First-principles data

r²SCAN gives Sc2In2YN5 (No. 12) a lowest optical phonon at the zone centre (negative if imaginary) of 116.9 cm⁻¹, a mean lattice thermal conductivity at 300 K of 8.200 W/(m K) and a mean lattice thermal conductivity at 300 K with a single isotope of each element of 8.204 W/(m K). SevenNet-0 (machine-learned potential) gives BaAg2SiSe4 (No. 23) a lowest optical phonon at the zone centre (negative if imaginary) of 31.04 cm⁻¹. PBEsol predicts that La2AgCuSi2 (P-6m2) has a lowest optical phonon at the zone centre (negative if imaginary) of 43.95 cm⁻¹, a resistivity from phonons at 300 K (in the basal plane) of 33.35 μΩ cm, a resistivity from phonons at 300 K (along c) of 321.8 μΩ cm, an electron-phonon coupling constant λ of 0.236 and an electrons' mean free path at 300 K of 9.893 nm. PBEsol gives BaMgAl3 (I-4m2) (+2% uniaxial strain along [100]) a lowest optical phonon at the zone centre (negative if imaginary) of 105.2 cm⁻¹. HSE06 predicts that VMoGe4 (No. 12) has a lowest optical phonon at the zone centre (negative if imaginary) of 140.1 cm⁻¹. PET-MAD-S 1.6 (machine-learned potential) predicts that Al3AsSb2 (No. 44) has a lowest optical phonon at the zone centre (negative if imaginary) of 67.51 cm⁻¹, a mean lattice thermal conductivity at 300 K of 34.69 W/(m K) and a mean lattice thermal conductivity at 300 K with a single isotope of each element of 35.43 W/(m K). LDA gives Ti2AlC (No. 166) a lowest optical phonon at the zone centre (negative if imaginary) of 183.5 cm⁻¹. PBEsol predicts that ZrNi2Si2 (No. 139) (+1.2% biaxial strain in the (001) plane) has a lowest optical phonon at the zone centre (negative if imaginary) of 163.8 cm⁻¹.